- SnGeO3 (No. 63): HSE formation energy -1.36 eV/atom
- PtS (P42/m): GGA-PBEsol formation energy -0.46 eV/atom [measured: PtS (cooperite, P42/mmc): formation enthalpy = -81.6 kJ/mol]
- ordered Mg0.5Hg0.5Se (No. 15): optB88-vdW (remark: doubtful: it includes the strain energy of another functional's geometry) formation energy -0.69 eV/atom
- Pt2TaSe3Te3 (No. 8): optB88-vdW (remark: doubtful: it includes the strain energy of another functional's geometry) formation energy -0.30 eV/atom
- ZrAlAgTe4 (No. 82): HSE (remark: doubtful: it includes the strain energy of another functional's geometry) formation energy -0.55 eV/atom
- Ni6TiSi (No. 123): GGA-PBEsol formation energy -0.52 eV/atom
- Ti4Ta3 (No. 139): MACE-MPA-0 (machine-learned potential) (remark: doubtful: it relaxed to a cell whose proportions differ from the given one's by over 8%) formation energy 0.09 eV/atom
- SnAl2SrBa2S9 (No. 164): optB88-vdW (remark: doubtful: it includes the strain energy of another functional's geometry) formation energy -1.44 eV/atom
- C10H15N3O8 (No. 1): LDA (remark: doubtful: it includes the strain energy of another functional's geometry) formation energy -0.76 eV/atom
- CrFe2Rh (I4/mmm): GGA-PBEsol (remark: doubtful) formation energy 0.01 eV/atom
- AuAgNa2Te2 (No. 40): r2SCAN+SOC (remark: doubtful: it includes the strain energy of another functional's geometry) formation energy -0.60 eV/atom
- LaPdAs (P-6m2): RPA@r2SCAN formation energy -1.30 eV/atom